Simulation summary

When Sn-on-In substitutional defect near the amorphous HfO2/amorphous In2O3 heterointerface (3.0 angstroms inside the In2O3 (amorphous) from interface 1) is calculated with TASK (remark: one site in one model; a metastable level in HSE06; includes a wider rearrangement of the stack; the same calculation in HSE06 missed its lab check), the transition level above valence band of amorphous In2O3 (+3/+2) is 1.00 eV.